First-principles data

amorphous Si3N4 substrate covered with NH2 at 4.3 per nm² and NH at 4.3 per nm², etch step (*N)2(*NH)Si(NH2) + HF(g) + HF(g) → (*N)2SiF(NH2)···*NH2 + HF(g) (HF adding across the Si-N back bond (to *NH), with a second HF as the proton's relay), the Si atom with initial neighbours N 1.71 Å, N 1.71 Å, N 1.81 Å, N 1.85 Å, 1.16 nm² slab cell by r2SCAN+rVV10 (remark: this method missed its lab check on barriers; a higher saddle may lie on the way; a proton is already shared or passed in the adsorbed state; its edge-sharing tetrahedra may be unusually reactive; one patch of a glass that a learned potential made; one site of one small amorphous model; other bonds change too; the saddle covers only a later part of the step; the surface is metastable, as it has a lower form) => activation energy from the adsorbed state 1.15 eV
amorphous InGaZnO4 (cooled at 3 K/ps), O atom (bonded to 2 Ga and 2 Zn; 3.67 Å from the defect) at interstitial H (charge +1; as a hydroxyl; nearest metals Ga at 2.4 Å, Zn at 2.5 Å, In at 2.9 Å, Zn at 3.0 Å and Ga at 3.3 Å) by LAK on r2SCAN geometries (remark: such values missed their lab check; a learned potential made the glass; the sign means little, as η is near 1) => nuclear quadrupole coupling constant C_Q of ¹⁷O 2.98 MHz
AlCl3 on Al/Sc-terminated Al3Sc(111) with 16.4 preadsorbed Al atoms/nm², periodic surface cell of 1.16 square nanometres by rev-vdW-DF2 (remark: the surface itself rearranges; an adsorbed state may be short-lived) => net adsorbate charge (Bader partitioning of the electron density) -1.24 e, adsorbate-induced work function change 0.31 eV, highest harmonic vibrational frequency of the adsorbate 321 cm^-1
surface step SiH3N(CH3)2(ads) → N(CH3)2(ads) + SiH3(ads) on Co/Si-terminated CoSi(100) with a preadsorbed CH2CHCH2 coverage of 3.4 nm⁻², periodic surface cell of 1.17 square nanometres by RPBE//rev-vdW-DF2 (remark: an adsorbed state may be short-lived; it may split as it lands; the layer rearranges into a higher form than its reference, and a lower one may exist; only an estimate, as no saddle converged; the reactant is unbound in this method, so this means little) => activation energy (E_a) relative to the adsorbed reactant state 1.83 eV
amorphous ternary oxide containing indium and zinc in a mole ratio of 5 to 1, O atom (neighbours In at 2.04 Å (which has 3 O), In at 2.07 Å (6 O), In at 2.17 Å (6 O); 4.67 Å from the defect) at an O vacancy holding one H (charge 0; as H on metal; the missing O was bonded to 4 In; nearest metals In at 1.8 Å, In at 2.4 Å, In at 2.7 Å, In at 2.7 Å and Zn at 3.4 Å) by r2SCAN meta-GGA (remark: not checked against measurements; a learned potential made the glass; it may ionize in a larger cell; this form is never the stable one in HSE06) => Fermi contact coupling A_iso of ¹⁷O -31.6 MHz, ¹⁷O HFC tensor principal value of least magnitude -20.0 MHz, intermediate-magnitude principal value of the ¹⁷O hyperfine tensor -20.0 MHz, largest-magnitude principal value of the ¹⁷O hyperfine tensor -54.9 MHz
Sr-Si codoped zincblende GaN with 16.7% and 16.7% of the cations replaced, respectively, σ = 0, single SQS configuration, Ga32Sr8Si8N48 by DFT (PBEsol) (remark: not checked against measurements) => cell length a 4.606 Å
interstitial O near the interface of HfO2 on Si(001), 0.9 Å into the Si from interface 2, the lower (001) face of Si against HfO2, bonded to 2 Si at charge 0, bonded to 2 Si at charge -2 by HISS (remark: one site in one model; one charge is only metastable; its rebonding leaves an atom further out short of a bond; the defect moves or rebonds away from this site; the same calculation in HSE06 missed its lab check) => thermodynamic transition level ε(-1/-2) relative to the Si valence band maximum -0.38 eV
Ti at the Σ5 (310)[001] symmetric tilt grain boundary in bcc W, one solute atom per 0.79 nm² by RPBE (remark: only its sign in r2SCAN was checked against measurements) => solute-induced change in the work of separation per solute atom in the Rice-Wang model, lowest-energy site on either fracture surface (negative = embrittling) -0.88 eV
amorphous mixed oxide of indium, gallium and zinc in the atomic proportions 1:4:1, O atom (bonded to 3 Ga; to 2 Ga without the defect; 2.34 Å from the defect) at interstitial H (charge -1; as H on metal; nearest metals Ga at 1.6 Å, Ga at 1.6 Å, Ga at 2.5 Å, Ga at 3.1 Å and Ga at 3.3 Å) by LAK on r2SCAN geometries (remark: such values missed their lab check; a learned potential made the glass; usually not the lowest form at this charge; includes a lasting rearrangement of the glass) => nuclear quadrupole coupling constant C_Q of ¹⁷O 3.80 MHz
amorphous ternary oxide containing indium and zinc in a mole ratio of 1 to 1, In atom (bonded to 6 O; 3.61 Å from the defect) at interstitial H (charge -1; as a hydroxyl; nearest metals Zn at 2.5 Å, Zn at 2.7 Å, In at 2.8 Å, In at 2.8 Å and In at 3.0 Å) by r2SCAN meta-GGA (remark: such values missed their lab check, which had only other elements; a learned potential made the glass; it may ionize in a larger cell; metals trap two of the electrons, and in HSE06 such forms are almost never as stable as charge +1) => ¹¹⁵In C_Q 211 MHz, asymmetry parameter η of the electric field gradient tensor 0.59
bare TiN(100), adsorbed product of the step B2H6 → H* + B2H5* (B2H6 dissociates at its B-H bond), coverage 0.86 per nm² by r2SCAN on r2SCAN+rVV10 geometries (remark: the product may have lower forms) => surface work function in the presence of the adsorbate 3.71 eV
wurtzite AlN [P63mc], Li on Al's site next to O on N's site, charge 0, spin 1/2, about Cs symmetry, nucleus: N with 4 Al at 1.88 to 1.89 Å, 2.9 Å from the atom with the most spin by PBEsol on HSE06 geometries => a_iso(¹⁴N) 2.08 MHz, nitrogen-14 anisotropic hyperfine parameter (A∥ − a)/2 2.55 MHz, ¹⁴N nuclear quadrupole coupling constant 0.20 MHz, Voronoi spin population of the atom 0.048 electrons
purple plague (AuAl2) [Fm-3m, no. 225], freestanding [110]-oriented nanowire, 1.49 nm in diameter,, wire stoichiometry Al27Au14, 41 atoms in the 1D unit cell, temperature 300 K, axial current flow by PBEsol on rescaled r2SCAN geometries (remark: not checked against measurements; partly reconstructed from the ideal cut) => ballistic conductance at E − E_F = -0.2 eV 11.0 G₀, ballistic conductance at E − E_F = -0.1 eV 10.5 G₀, ballistic conductance at E − E_F = +0.1 eV 13.2 G₀, ballistic conductance at E − E_F = +0.2 eV 12.7 G₀
monoclinic zirconium dioxide [P2_1/c, no. 14], complex formed by scandium substituting for zirconium and hydrogen at an interstitial site, defect charge -1, electron spin 1/2, point symmetry ~C1 by PBEsol on HSE06 geometries (remark: this charge is never the stable one) => integrated spin density summed over all H sites 0.05 electrons, integrated spin density summed over all O sites 0.29 electrons, integrated spin density summed over all Sc sites 0.01 electrons, integrated spin density summed over all Zr sites 0.65 electrons
zinc-blende gallium phosphide, arsenic substituting for gallium, total magnetization (μB): 0 for q = 0, 1 for q = -1 by HISS => mass-weighted lattice relaxation ΔQ between the 0 and -1 charge states 4.60 amu^½ Å, maximum atomic displacement between charge states 0 and -1 0.50 Å
pristine Rh(111), intact adsorbed MoOCl4, adsorbate coverage of 1.01 per nm² by r2SCAN on r2SCAN+rVV10 geometries (remark: at best metastable, as a reacted form is lower) => surface work function in the presence of the adsorbate 5.47 eV
Zr(NEtMe)4 adsorbed on fluorinated rutile SnO2(110), with 4.7 terminal F and 4.7 bridging F per nm², coverage 0.58 per nm², reacted: its Zr on 2 F, rearranged, and in the adsorbate 1 N-N bond formed by RPBE-D3//r2SCAN+rVV10 (remark: not checked against measurements; electrons probably enter the slab's conduction band, so it's sensitive to the cell and method; depends on the slab's thickness; other products may be lower) => reactive adsorption energy from the gas (negative if exothermic) -3.80 eV
Si(001)-2×1 with adsorbed H on all spectator sites, band of the symmetric C-H stretch of CH3 bonded to Si (one mode per cell) at the reacting site after the step SiH3CH3(g) → SiH3* + CH3* (at the two atoms of one dimer (bare Si and bare Si)), slab model with a cell area of 2.4 nm² by DFT (PBEsol) (remark: the product may have lower forms) => harmonic vibrational frequency 2954 cm^-1
tantalum nitride (TaN) [P-62m, no. 189], osmium substituting for nitrogen, Δμ_i ≤ 0 and vacancy E_f ≥ 0 as the only bounds on the rich limits, no limits from other compounds by RPBE on r2SCAN geometries (remark: not checked against measurements; may not be converged with the cell's size) => solution energy of Os under Ta-rich conditions, relative to bulk Os 5.83 eV, solution energy of Os under N-rich conditions, relative to bulk Os 7.80 eV
hydroxylated monoclinic HfO2(001), with 7.6 bridging OH per nm², C atom (in C7H11HfN; bonded to H, 2 C and Hf; one of 5 alike) of the adsorbed product of the step O-H* + O-Hf(C5H5)(NMe2)2* → (O)2Hf(C5H5)(NMe2)* + HNMe2 (earlier: HfCp(NMe2)3 binds at O-H and loses NMe2 as HNMe2), coverage 0.95 per nm² by PBEsol ΔSCF on r2SCAN+rVV10 geometries (remark: not checked against measurements; the product may have lower forms) => carbon 1s core-electron binding energy shift (ΔCEBE) relative to C bonded to H, 2 C and Hf in tris(dimethylamino)cyclopentadienyl hafnium vapor -0.17 eV
amorphous ternary oxide containing indium and zinc in a mole ratio of 1 to 5, Zn atom (bonded to 4 O; 3.31 Å from the defect) at an O vacancy (charge +2; the missing O was bonded to 2 In and 2 Zn; nearest metals Zn at 2.0 Å, In at 2.4 Å, Zn at 2.6 Å, In at 2.9 Å and Zn at 3.3 Å) by r2SCAN meta-GGA (remark: not checked against measurements; a learned potential made the glass; without the cell's charged background, about 0.2 eV higher per unit of positive charge; with the core hole its sign may differ) => Zn 1s binding energy shift without final-state effects, relative to the Zn average in the defect-free film 0.30 eV, Zn 1s binding energy shift in the initial-state approximation, relative to the same atom without the defect -0.19 eV
HfAl2O5 in non-crystalline form, one Ar atom, min.-energy site, 1 cell, d(center–nearest atom) = 2.03 Å in pristine glass, min. contact d(Ar···O) = 2.67 Å by r2SCAN on r2SCAN+rVV10 geometries (remark: not checked against measurements; a learned potential made the glass; bonds of the glass change) => incorporation energy relative to the isolated gas species (negative if bound) 1.76 eV
am-Ga2O3, Ga atom (neighbours O at 1.82, 1.88 and 1.92 Å; H at 1.54 Å; nearest metal Ga at 3.15 Å; 1.54 Å from the defect) at an O vacancy holding one H (charge -1; as H on metal; the missing O was bonded to 3 Ga; nearest metals Ga at 1.7 Å, Ga at 1.9 Å, Ga at 2.1 Å, Ga at 3.1 Å and Ga at 3.3 Å) by HSE06 ΔSCF on r2SCAN geometries (remark: not checked against measurements; a learned potential made the glass; metals trap two of the electrons; includes a lasting rearrangement of the glass; without the cell's charged background, about 0.2 eV higher per unit of positive charge) => gallium 2p core-level binding energy minus its mean value in the film without defects -0.40 eV
amorphous ternary oxide containing indium and gallium in a mole ratio of 1 to 5, Ga atom (bonded to 5 O at 1.84 to 2.07 Å), undefected host, quenched structure no. 6 by r2SCAN meta-GGA (remark: such values missed their lab check; a learned potential made the glass) => nuclear quadrupole coupling constant C_Q of ⁷¹Ga -14.4 MHz, asymmetry parameter η of the electric field gradient tensor 0.68